Within r2SCAN, Pd6Cu2Ge(10-10) (P-62m) (12.5 Å thick) is found to have a density of states within about 0.2 eV of the Fermi level of 0.423 states/eV per atom.